DFT results

Q: What does r²SCAN+rVV10 give for YAgSe2 in P212121?
A: The net moment is 0.00 μB/atom.